Computed values

Within r²SCAN, In₄NP₂As (space group R3m, No. 160) (at 4 GPa) is found to have an a of 3.980 angstrom, a unit-cell parameter c of 39.47 angstrom, a D_calc of 5.613 g/cm³, an average nearest-neighbor distance of 2.390 angstrom, a minimum first-shell coordination distance d_min of In of 2.152 angstrom and a largest In–ligand distance in the first coordination shell of 2.592 angstrom.
high-temperature tetragonal niobium oxyphosphate was studied in r²SCAN, where its a equals 6.436 angstrom, its unit-cell parameter c equals 4.104 angstrom, its D_calc equals 3.984 g/cm³, its average nearest-neighbor distance equals 1.594 angstrom and its mean Nb–neighbor distance (5 nearest neighbors) equals 1.941 angstrom.
Within PBEsol, BaMgO₂ (space group P4/nmm, No. 129) is found to have an a of 3.919 angstrom, a unit-cell parameter c of 7.733 angstrom, a D_calc of 5.414 g/cm³, an average nearest-neighbor distance of 2.175 angstrom and a minimum distance from Mg to any other atom of 2.029 angstrom.
F (space group R-3m) (at 3 GPa) was studied in r2SCAN+D3(BJ) (remark: doubtful), where its a equals 2.837 angstrom, its unit-cell parameter c equals 10.11 angstrom, its D_calc equals 2.687 g/cm³, its average nearest-neighbor distance equals 1.398 angstrom, its minimum first-shell coordination distance d_min of F equals 1.398 angstrom and its largest F–ligand distance in the first coordination shell equals 1.398 angstrom. In the lab, F2 (solid) at ambient pressure shows a density of 1.9 g/cm³.
K2PbHfTe4 (space group P2/m) (at 1.5 GPa) was studied in HSE06, where its a equals 7.817 angstrom, its b equals 4.330 angstrom, its unit-cell parameter c equals 8.311 angstrom, its D_calc equals 5.996 g/cm³, its average nearest-neighbor distance equals 3.073 angstrom and its minimum first-shell coordination distance d_min of Hf equals 2.870 angstrom.
Within r²SCAN, γ′-Co₃Al is found to have an a of 3.587 angstrom, a D_calc of 7.333 g/cm³, an average nearest-neighbor distance of 2.536 angstrom and a mean Co–neighbor distance (12 nearest neighbors) of 2.536 angstrom.
Within r²SCAN, rhombohedral tricalcium silicate (space group R3m, No. 160) (+0.5% uniaxial strain along [0001]) is found to have an a of 7.111 angstrom, a unit-cell parameter c of 25.27 angstrom, a D_calc of 3.083 g/cm³, an average nearest-neighbor distance of 1.953 angstrom, a minimum first-shell coordination distance d_min of Si of 1.621 angstrom and a largest Si–ligand distance in the first coordination shell of 1.659 angstrom. Measurements on unstrained Ca3SiO5 (R, R3m) find a = 7.057, c = 24.974 Å (single crystal). Measurements on unstrained Ca3SiO5 (rhombohedral, R3m) find a density of 3.22 g/cm³.
Sc₂TiMgN (space group P4/mmm, No. 123) was studied in r²SCAN, where its a equals 4.489 angstrom, its unit-cell parameter c equals 4.214 angstrom, its D_calc equals 3.443 g/cm³, its average nearest-neighbor distance equals 2.356 angstrom and its mean Mg–neighbor distance (12 nearest neighbors) equals 3.111 angstrom.
Within r²SCAN, Ti₃Cu₂ (space group I4/mmm, No. 139) (at 8 GPa) is found to have an a of 3.026 angstrom, a unit-cell parameter c of 15.24 angstrom, a D_calc of 6.440 g/cm³, an average nearest-neighbor distance of 2.577 angstrom, a minimum first-shell coordination distance d_min of Cu of 2.487 angstrom and a largest Cu–ligand distance in the first coordination shell of 3.177 angstrom.
Within HSE06, Ba₂Sc₂O₅ (space group P4/mmm, No. 123) (at 9 GPa) is found to have an a of 4.061 angstrom, a unit-cell parameter c of 7.956 angstrom, a D_calc of 5.626 g/cm³, an average nearest-neighbor distance of 2.172 angstrom, a minimum first-shell coordination distance d_min of Ba of 2.674 angstrom and a largest Ba–ligand distance in the first coordination shell of 3.022 angstrom.
Within HSE06, Zr₂TaNbO₈F₂ (space group P2, No. 3) (+1.5% biaxial strain in the (001) plane) is found to have an a of 6.292 angstrom, a b of 4.184 angstrom, a unit-cell parameter c of 7.168 angstrom, a D_calc of 5.476 g/cm³, an average nearest-neighbor distance of 1.946 angstrom and a minimum first-shell coordination distance d_min of Zr of 2.035 angstrom.
Within r²SCAN, MgCd2Zn3O6 (space group R3) is found to have an a of 5.815 angstrom, a unit-cell parameter c of 16.17 angstrom, a D_calc of 5.696 g/cm³ and an average nearest-neighbor distance of 1.996 angstrom.